- MoF$_6$* + SiH$_3$* → MoF$_5$* + SiH$_3$F* on Mo(110): optB88-vdW//rev-vdW-DF2 (remark: this method puts whole depositions too far uphill; an adsorbed state has a lower form, perhaps behind a barrier) reaction energy E$_{rxn}$, non-interacting separate adsorbates -1.94 eV
- gas-phase reaction SbCl → Sb + Cl: PBE0-D3(BJ) ΔH$_{diss}$(298 K) of the bond 310.6 kJ mol⁻¹, ΔS$_{rxn}$ at 298 K and 1 bar 95 J/(mol K)
- a C vacancy with 4 N in place of 4 Si beside it near the interface of SiO2 on the polar faces of 4H-SiC, 3.8 Å into the 4H-SiC from interface 1, the Si face, (0001), of 4H-SiC against SiO2: HSE (remark: one site in one model) total spin magnetisation in charge state +3 1 μB, largest atomic Hirshfeld spin population, on N, charge state +3 0.39 μB
- bare Ru(0001), reaction [C2H3O2]* + HfCl4 → Cl* + [C2H3O2]HfCl3* at a full inhibitor layer of acetic acid (bound by AcOH → C2H3O2* + ½ H2; 7.6 per nm²), less one molecule per cell,, 1.57 nm² cell: r²SCAN+rVV10 (remark: not checked against measurements; a higher saddle may lie on the way) ΔE‡ relative to the separated reactants -0.67 eV, E$_{TS}$ − E$_{IS}$, with the adsorbed state as initial state (IS) 0.65 eV
- a regular Ge-O bond near the interface of GeO2 on Ge(001), 1.4 Å into the amorphous GeO2 from interface 1, total charge 0, reaction: Ge-O + HF → Ge-F + H-O: HISS (remark: one path at one site in one model; may include a change elsewhere in the stack; not checked against measurements) reverse barrier 0.72 eV
- gaseous InMe2(CH2Ph), name: (benzyl)dimethylindium: binary-encounter-Bethe (BEB) theory on Hartree-Fock orbitals with an ωB97M-V threshold (remark: not checked against measurements) electron-impact total ionization cross section (TICS) at 8 eV 0.0678 Å², electron-impact total ionization cross section (TICS) at 10 eV 0.756 Å², electron-impact total ionization cross section (TICS) at 12 eV 2.05 Å², electron-impact total ionization cross section (TICS) at 15 eV 4.37 Å², electron-impact total ionization cross section (TICS) at 20 eV 9.77 Å², electron-impact total ionization cross section (TICS) at 30 eV 17.4 Å²
- freestanding HfO$_2$ membrane with (001) faces and 6 cation layers, derived from the antipolar orthorhombic Pbca polymorph, indexing cell 10.0 × 5.2 × 5.0 Å, biaxial strain: -1.5%, adsorbates: none: PBEsol on r²SCAN+rVV10 geometries (remark: not checked against measurements) surface formation energy (mean of both faces, relative to the equally strained crystal) 1.81 J m-2, ΔE vs. unstrained bulk m-phase (P21/c) 542.1 meV per cation, relative energy of the identically strained bulk counterpart (unstrained monoclinic P21/c bulk taken as zero) 66.5 meV per cation, abs. face-to-face vacuum-level offset 0.00 eV
- isolated slab with 8 metal-atom layers built from bulk ferroelectric Pca21 ZrO$_2$ in the (011) orientation, polar axis ∥ c, 1 (O → 2 Cl)/38 Å² on each face, +/− faces defined by as-cut P: r²SCAN+rVV10 (remark: not checked against measurements; the film left that phase as it relaxed, and what it became depends on the search) surface excess energy per unit area, averaged over the top and bottom surfaces and referenced to the crystal and free HCl and H$_2$O at 0 K 0.752 J m-2, total energy referenced to the monoclinic (P21/c) bulk crystal and isolated HCl and H$_2$O at T = 0 K 256.8 meV per cation, difference in vacuum energy level, positively poled face minus negatively poled face 0.00 eV
- InGaZnO$_4$ (P2/m), O self-interstitial adjacent to an interstitial H atom, ordered cation arrangement, net magnetization 1 μB (q = 0), 0 μB (q = -1): DD-r²SCAN + one-dimensional multiphonon theory with HSE06 coupling (remark: one charge is never the lowest (negative U); the carrier changes its orbital on the way; from an extrapolated curve; near or past the s-wave limit, so it only shows fast capture; such values missed their lab check badly, and real capture can be far faster) hole-capture cross section of the -1 charge state at 300 K, direct multiphonon process 5.2e-14 cm²
- single Mo adatom at a close-packed step of fcc Co(100): RPBE (remark: the adatom is metastable, as it's lower once it enters or rearranges the surface) d$_{NN}$(Co) at the step foot 2.38 Å, Bader charge at the step's foot 0.38 e, absolute value of the Hirshfeld magnetic moment at the step's foot 1.05 μB
- Si-O bond cleavage in Si(OH)$_3$-OH by H$_2$SO$_4$ in aqueous solution, explicit solvation by 3 extra waters, 1 molar etchant in preassociated form, associative channel: r²SCAN-D4/SMD//B3LYP-D4 (remark: this method missed its lab check; the change with temperature is unreliable) log10(k$_{Eyring}$/s⁻¹) per bond at 80 °C with 1 mol/L pre-associated etchant 4.4, log10(k$_{Eyring}$/s⁻¹) per bond at 160 °C with 1 mol/L pre-associated etchant 4.1
- interfacial Si dangling bond with two Si and one Ge neighbours at HfO$_2$/SiO$_2$ on Si$_{0.75}$Ge$_{0.25}$(001) coherently strained to Si, 0.4 Å into the Si0.75Ge0.25 from interface 1, the upper (001) face of Si0.75Ge0.25 against SiO2, total charge 0, reaction: among the atoms of Si• + HF, a step that breaks Ge-Si, Hf-F and O-H and forms Si-F and Si-H: RPBE + transition-state theory with a kT/h prefactor (remark: one path at one site in one model; a more direct path may be much lower; not checked against measurements) log10 of the ZPE-corrected forward rate constant in s⁻¹ at 125 °C -16.8, log10 of the ZPE-corrected forward rate constant in s⁻¹ at 400 °C -4.4, log10 k$_r$ (s⁻¹, ZPE-corrected, T = 125 °C) -8.7, log10 k$_r$ (s⁻¹, ZPE-corrected, T = 400 °C) 0.4
- clean (110) surface of tungsten, reaction HfCp(NMe2)3 → C11H22HfN3* + H* (by C-H scission; HfCp(NMe2)3 = (cyclopentadienyl)tris(dimethylamido)hafnium) at a full inhibitor layer of ethanethiol (bound by EtSH → C2H5S* + ½ H2; 6.1 per nm²), less one molecule per cell,, in-plane cell area 1.48 nm²: rev-vdW-DF2//r²SCAN+rVV10 (remark: not checked against measurements) ΔE‡ relative to the separated reactants 0.55 eV, E$_{TS}$ − E$_{IS}$, with the adsorbed state as initial state (IS) 0.89 eV, inhibitor-induced shift in transition-state energy (inhibited minus uninhibited surface, each at its best site) 3.22 eV
- aqueous reaction H3PO4 + [BF2(OH)(OSiH3)]⁻ → [P(O)(OH)2(OBF2(OH))]⁻ + SiH3(OH), un-ionized molecules at 1 M in pure water, without explicit solvation: ωB97M-V/SMD//B3LYP-D4 (remark: checked against only a few measurements) change in Gibbs energy on reaction at 25 °C -21.6 kJ mol⁻¹, electronic energy of reaction -29.3 kJ mol⁻¹
- HfZrO4 (Pc), Al on Hf's site next to C on O's site, an ordered alloy, in its lowest form at each charge: HSE (remark: the pair may not be bound; its two charges lie on unlike sites or axes; not checked against measurements) (0/-3) transition level above the valence band 3.58 eV, pressure coefficient of the (0/-3) charge transition level with respect to the valence band edge 6 meV/GPa, d[E$_C$ − ε(0/-3)]/dP 5 meV/GPa
- Nb (Im$\bar{3}$m), interstitial C atom, minimum-energy position, CN = 6 (C–Nb), via dissociation of CH$_4$ into dissolved C and free H$_2$: PBEsol on rescaled r²SCAN geometries (remark: the same calculation in r2SCAN missed its lab check on heats of solution) solution energy E$_{sol}$ excluding zero-point energy 0.46 eV, zero-point-corrected dissolution energy (zero-point term from r²SCAN) -0.08 eV
- reaction Ta(HCl)N* → TaN* + HCl* on N-terminated ε-TaN(10-11): harmonic transition-state theory on r²SCAN+rVV10//rev-vdW-DF2 (remark: the same calculation in rev-vdW-DF2 missed its lab check on barriers; freeing the products takes more than this barrier; only an estimate, as no saddle converged; a reactant or product has no intact minimum) log10 of the rate constant of the forward reaction in s⁻¹ at 200 °C 11.6, log10 of the rate constant of the forward reaction in s⁻¹ at 300 °C 11.9, log10 of the rate constant of the forward reaction in s⁻¹ at 400 °C 12.0
- solid Os(tfac)2(CO)2, molecular crystal, SG P$\bar{1}$, 2 f.u./primitive cell, hypothetical packing from the Ru analog, disordered structure modeled as ordered: r²SCAN-D4//rev-vdW-DF2 (remark: the same calculation in rev-vdW-DF2 missed its lab check on differences between like compounds) energy of sublimation in the static-lattice approximation 104.7 kJ mol⁻¹, heat of sublimation at 298 K (approximated as static energy − 2RT) 99.8 kJ mol⁻¹, DFT-D4 dispersion term in the electronic sublimation energy 63.2 kJ mol⁻¹
- rock salt AlN with Y on 41.7% of the cation sites, stress-free, one quasi-random Al28Y20N48 cell: r²SCAN+rVV10 Al effective coordination number 4.5, d$_{mean}$(Al), bond length 2.011 Å, Y effective coordination number 5.6, d$_{mean}$(Y), bond length 2.344 Å, N effective coordination number 4.2, d$_{mean}$(N), bond length 2.096 Å
- reaction Ti(CH3)* → Ti* + CH3* on Si-terminated TiSi(210) (axes b < c < a): harmonic transition-state theory on optB88-vdW//rev-vdW-DF2 (remark: the same calculation in rev-vdW-DF2 missed its lab check on barriers) log10 of the rate constant of the forward reaction in s⁻¹ at 200 °C 2.9, log10 of the rate constant of the forward reaction in s⁻¹ at 300 °C 4.7, log10 of the rate constant of the forward reaction in s⁻¹ at 400 °C 6.0, log10 of the reverse rate constant in s⁻¹ at 300 °C, per site at unit coverages 11.8
- BN (F-43m), O on N's site next to a vacancy of N, in its lowest form at each charge: HSE (remark: the pair may not be bound; not checked against measurements) ΔE$_{form}$ at ε$_{vol}$ = -1.5% (hydrostatic), q = +2, E$_F$ at VBM -2 meV, ΔE$_{form}$ at ε$_{vol}$ = +1.5% (hydrostatic), q = +2, E$_F$ at VBM -9 meV, ΔE$_f$ at -2% biaxial strain in the (001) plane, lowest-energy defect orientation, q = +2, E$_F$ = E$_{VBM}$ 149 meV, ΔE$_f$ at +2% biaxial strain in the (001) plane, lowest-energy defect orientation, q = +2, E$_F$ = E$_{VBM}$ 291 meV, formation enthalpy change of the defect in charge state +2 with uniaxial loading along [110] to -1% strain, preferred orientation, Fermi energy at the valence-band edge 84 meV, formation enthalpy change of the defect in charge state +2 with uniaxial loading along [110] to +1% strain, preferred orientation, Fermi energy at the valence-band edge 70 meV
- electron-impact fragmentation of MoBr$_2$(CO)$_4$ gas into the anion MoBr$_2$(CO)$_3$⁻ and the cation CO⁺: ωB97M-V//ωB97X-D3(BJ) (remark: not checked against measurements; far from the other functionals) thermochemical threshold at 0 K 12.17 eV
- amorphous SiO2 with 4.1 OH per nm², reaction O-H* + RuCp2 → O-Ru(C5H5)* + CpH (RuCp2 = bis(cyclopentadienyl)ruthenium) at a full inhibitor layer of butylphosphonic acid (bound by BuPO3H2 + OH* → PC4H10O3* + H2O; 3.4 per nm²), less one molecule per cell,, 1.45 nm² cell: ωB97M-V//r²SCAN+rVV10 (remark: not checked against measurements; one patch of a glass that a learned potential made; the slab has a lower form) reaction energy to the adsorbed products, relative to the separated reactants 0.72 eV
- amorphous In-Ga oxide (In:Ga = 2:1), O atom (bonded to 2 In and 1 Ga; 2.57 Å from the defect) at an O vacancy holding two H (charge 0; as two H on metals; the missing O was bonded to 3 In and 1 Ga; nearest metals Ga at 1.9 Å, In at 2.2 Å, In at 2.3 Å, In at 2.5 Å and In at 3.4 Å): LAK on r²SCAN geometries (remark: such values missed their lab check; a learned potential made the glass) ¹⁷O quadrupole coupling C_Q (eQV_zz/h) 5.15 MHz
- w-AlN with 18.8% Si and 6.25% compensating vacancies on the cation sublattice, fully relaxed Al$_{36}$Si$_9$N$_{48}$ supercell, one special quasi-random structure: HSE (remark: the same calculation in r2SCAN+rVV10 missed its lab check) ε$_∞$,⊥ 4.11, ε∞ (E ∥ c) 4.27
- tetragonal (P42/nmc) ZrO2 with Ba on 3.12% of the cation sites and Ta on 6.25% of the cation sites, stress-free, one quasi-random Zr29Ta2BaO64 cell: r²SCAN (remark: not checked against measurements; the tetragonal cell is distorted, and is tetragonal only on average) short lattice constant of the pseudocubic cell 5.121 Å, intermediate pseudocubic lattice parameter 5.121 Å, longest pseudocubic lattice parameter 5.309 Å
- Ru(C$_6$H$_4$O$_2$)$_2$(H$_2$O)$_2$⁻ (aq), octahedral, doublet, ligand bound by 4 phenolic O; ligand, in any protonation state: catecholate: B3LYP-D4/C-PCM with no outer waters shortest bond length from Ru to the ligand's phenolic O 1.989 Å, longest bond length from Ru to the ligand's phenolic O 2.050 Å, Ru–O distance to the aqua ligand 2.165 Å
- neutral Ne atom interacting with a neutral Re atom in vacuum, lowest-energy state found, with respect to the isolated atoms: scalar-relativistic ωB97M-V (remark: not checked against measurements; lacks spin-orbit coupling, which matters here) interaction energy at a separation of 1.5 Å 10.12 eV, interaction energy at a separation of 1.6 Å 7.196 eV, interaction energy at a separation of 1.8 Å 3.450 eV, interaction energy at a separation of 2 Å 1.791 eV, interaction energy at a separation of 2.2 Å 0.985 eV, interaction energy at a separation of 2.4 Å 0.552 eV
- gaseous ZrCl4(NMe3), name: tetrachloro(trimethylamine)zirconium: PBE0-D3(BJ)//ωB97X-D3(BJ) (remark: not checked against measurements) VIE 10.21 eV, IE_ad (cation made up of loosely associated fragments) 8.23 eV, vertical electron affinity EA_v 0.79 eV, adiabatic electron affinity E$_{ea}$ 1.19 eV, vertical photodetachment energy of the anion 1.53 eV
- H_i near the m-ZrO$_2$(001)/a-SiO$_2$ interface, on the a-SiO$_2$ side, 0.9 Å from interface 1, bonds: 1 O at charge +1, 1 Si at charge -1: TASK (remark: one site in one model; includes a wider rearrangement of the stack; its depth differs with its charge; the same calculation in HSE06 missed its lab check) (+1/-1) charge transition level above the VBM of monoclinic ZrO$_2$ 3.35 eV
- clean (111) surface of copper, tetrakis(dimethylamido)hafnium adsorbed on a full inhibitor layer of (dimethylamino)dimethyl(octyl)silane (bound by SiMe2(nOct)(NMe2) → SiC12H28N* + ½ H2; 1.3 per nm²), lateral cell area 1.48 nm², under 10 Pa of gas: transition-state theory on rev-vdW-DF2//r²SCAN+rVV10 (remark: not checked against measurements; with estimated vibrations) lg θ$_{eq}$ for molecular adsorption at 250 °C, with no reactions considered -9.5
- gaseous WFCl2⁻, anion of: dichlorofluorotungsten: ωB97M-V//ωB97X-D3(BJ) (remark: a ground state's spin is unsure) ground-state spin multiplicity (2S + 1) 5